DFT results

We ran HSE06 hybrid DFT on a Cu_Cd center (site 2 of 3) in Cd2HgS3 [No. 1] (1/12 substitution) and found that its computed gap between filled and empty levels is 0.594 eV, its net spin moment of the cell is 1 μB and its largest spin moment on one atom is 0.533 μB. We ran mBEEF on an Al_i^{0} center in HfCrAlC [No. 187] (32-atom host supercell) and found that its density of states within about 0.4 eV of the Fermi level is 0.322 states/eV per atom, its spin polarisation near the Fermi level is 10.27 % and its largest spin moment on one atom is 2.313 μB. We ran v2-sregTM on the (11-20) surface of Ni3AuSn6 [R-3m] (4.3 Å film) and found that its work function is 4.44 eV. We ran optB88-vdW on a (11-20)-oriented surface of Mg2Cd3S4Te [No. 160] (4.2 Å slab) (remark: doubtful: it includes the strain energy of another functional's geometry) and found that its surface energy is 0.50 J/m2. We ran N12 on Ag substituting for Au (5-fold site) in Sr2Au3Zn4Al [C222] (1 in 9) and found that its density of states within about 0.4 eV of the Fermi level is 0.435 states/eV per atom. When Sr2Ag3Au3Ga8 [No. 71] is calculated with MACE-MPA-0 (machine-learned potential), the shear modulus (Hill average) is 13.52 GPa, the Young's modulus (Hill average) is 37.60 GPa, the highest zone-centre vibration of the computed cell is 162.2 cm⁻¹, the energy of mixing from SrAg3Ga4 and SrAu3Ga4 in the P4/mmm structure is -1.515 meV/atom, the Poisson's ratio (Hill average) is 0.390 and the longitudinal speed of sound in a polycrystal is 3.089 km/s. We ran HSE06 hybrid DFT on a Nb_Cd center in chalcopyrite cadmium silicon diarsenide (1/10 substitution) and found that its lattice constant a is 5.900 Å, its lattice constant c is 10.99 Å, its mean distance from the doped site to its 4 nearest neighbours is 2.556 Å and its change in volume per atom is -0.271 %. We ran TASK on a (010)-oriented surface of InAlPSb [No. 11] (9.9 Å slab) and found that its computed band gap is 0.00 eV.